compound  space group  case  theory  remark  κph ∥ a [W/m-K]  lattice contribution to the b-axis thermal conductivity [W/m-K]  LTC along the c-axis [W/m-K]  experiment
tetragonal La₂CuN₂F₂  #139  at a temperature of 300 K  DFT (r2SCAN)  metallic, and in good metals electrons carry most of the heat; the lattice part leaves out scattering by electrons, so may be too high  6.4  6.4  3.5  -
monoclinic CaVSi₂O₆  #15  at a temperature of 600 K  r2SCAN+U  -  3.7  3.3  5.8  -
La2Ti4O11  C2/c  at 600 K  DFT (r2SCAN)  -  1.5  2.0  2.0  -
Cr3C2  Pnma  at 300 K  DFT (r2SCAN)  metallic, and in good metals electrons carry most of the heat; the lattice part leaves out scattering by electrons, so may be too high  12  26  11  thermal conductivity = 19 W/(m K), thermal conductivity = 0.191 W/(cm K) (orthorhombic)